crystal; symmetry; case; functional; magnetic moment [μB per atom]
A-type Gd2O3; -; +0.5% biaxial strain parallel to (10-10); r²SCAN; 2.80
cobalt rhodium chloride CoRhCl6; R-3, rhombohedral; P = 6 GPa; HSE06; 0.50